{"formula": "[MoO₂(C₂H₄NO₂)(C₂H₅NO₂)(OH)] (solvent: water)", "case": "distorted octahedral, singlet, ligand bound by 1 amine N and 2 carboxyl O, protonated at amine N; ligand, in any protonation state: glycinate", "xc": "B3LYP-D4/C-PCM with no outer waters", "d_min(Mo–O_carboxyl) [angstrom]": 2.060, "longest bonded Mo–O(carboxy) distance [angstrom]": 2.296, "Mo–N_amine bond distance [angstrom]": 2.347, "shortest bond length from Mo to oxo [Å]": 1.707, "longest bond length from Mo to oxo [Å]": 1.719, "bond length R(Mo–OH) [angstrom]": 1.887}
{"formula": "[MoO₃(C₂H₃O₂)(C₂H₄O₂)]⁻ in aqueous solution", "case": "distorted octahedral, singlet, ligand bound by 3 carboxyl O, protonated at carboxyl O; ligand, in any protonation state: acetate", "xc": "B3LYP-D4/C-PCM with no outer waters", "d_min(Mo–O_carboxyl) [angstrom]": 2.213, "longest bonded Mo–O(carboxy) distance [angstrom]": 2.441, "shortest bond length from Mo to oxo [Å]": 1.723, "longest bond length from Mo to oxo [Å]": 1.764}